DFT results

- A15 Nb3Si in Pm-3n, In substituting for Si, 1 in 16: HSE06 average DOS within approximately ±0.4 eV of the Fermi level 0.805 states/eV per atom